Formula  Case  Theory  Remark  Activation energy of diffusion [eV]
excess sulfur atom in a-Ti₃₅Al₁₅N₅₀  in one cell, at the highest saddle of the easiest endless path, with nearby atoms Al 2.25, Al 2.33, Ti 2.34, Ti 2.58, Ti 2.79 Å away, without zero-point energy  r2SCAN meta-GGA  not checked against measurements; the glass itself settled at a site, which makes this unsure; a site's energy may be too low, if the glass itself settled; a most stable site has a host atom moved to another place, and a lower one may have been missed; one hop may have a higher saddle; for H in metallic glasses such barriers are mostly above the measured ones; a learned potential made the glass  4.05
excess oxygen atom in a-Zr₄₁Si₁₁N₄₈  without zero-point correction, top of the lowest-barrier long-range migration path in one cell, zirconium neighbors at 2.01, 2.04 and 2.14 Å  r2SCAN meta-GGA  not checked against measurements; the glass itself settled at a site, which makes this unsure; a most stable site has a host atom moved to another place, and a lower one may have been missed; for H in metallic glasses such barriers are mostly above the measured ones; a learned potential made the glass  2.92
an extra S atom in amorphous Ta36Si14N50  mean over cells, without zero-point energy  r2SCAN meta-GGA  not checked against measurements; a cell of the glass isn't fully settled; the settled glass's own saddles weren't calculated, which makes the barrier unsure; a most stable site has a host atom moved to another place, and a lower one may have been missed; leaves out a cell with no converged saddle; for H in metallic glasses such barriers are mostly above the measured ones; a learned potential made the glass  3.72